{"compound": "alpha-cristobalite SiO2 (101) surface carrying 4.9 × 10¹⁴ NH2/cm²", "system": "band of the N-H stretch of weakly hydrogen-bonded NH2 bonded to Hf and Si (the higher in wavenumber of 2 such; one mode per cell) at the reacting site after the step N-H* + Hf(NEtMe)4 → N-Hf(NEtMe)3* + HNEtMe, simulation cell of 1.6 nm²", "method": "r2SCAN+rVV10", "remark": "such values missed their lab check in r2SCAN+rVV10; one of several forms of this termination; the product may have lower forms; rough for a hydrogen-bonded group", "fundamental frequency in the Morse oscillator model [cm^-1]": 3286}